Calculated properties

With DFT-PBEsol, we obtain for the (101) surface of tetragonal barium strontium iron oxide (BaSr<sub>2</sub>Fe<sub>2</sub>O<sub>6</sub>) in I4/mmm, No. 139 (film thickness 11.3 Å) (remark: not the ground state) a net spin moment of 0.76 μB per atom. With GW (G0W0 from r2SCAN), we obtain for the (110) surface of δ-AlLiO<sub>2</sub> (film thickness 9.6 Å) (remark: doubtful) a calculated direct gap E<sub>g</sub>,dir of 6.727 eV. Calculations on Ge substituting for Si (Ge<sub>Si</sub>) (next to 6 Fe, 1 Ir and 6 Si) in rhombohedral iron iridium silicide (Fe<sub>3</sub>IrSi<sub>4</sub>) in R3, No. 146 (1 out of 16) with hybrid DFT (HSE06) (remark: doubtful) yield a substitution energy of 0.68 eV. Calculations on monoclinic intermetallic FeRuRh<sub>8</sub>Ni<sub>2</sub> in Cm, No. 8 with MACE-MPA-0 (machine-learned potential) yield an arithmetic mean of the Voigt and Reuss shear moduli of 109.0 GPa, a Hill Young's modulus E<sub>H</sub> of 285.3 GPa, a frequency of the highest optical mode at Γ in the computed cell of 230.5 cm^-1, a mixing enthalpy with respect to Amm2 RuRh<sub>4</sub>Ni and Amm2 FeRh<sub>4</sub>Ni of 2.267 meV atom⁻¹, a Poisson's ratio (Hill) of 0.308 and a longitudinal wave velocity of the polycrystalline aggregate of 5.918 km s⁻¹.